Calculated properties

Task: estimate the DD-RSH-CAM result for interstitial Mn in zinc-blende GaAs (space group F-43m).
Answer: nearest-neighbor Mn-As distance (charge state +2) 2.53 Å and nearest-neighbor Mn-As distance (charge state +1) 2.46 Å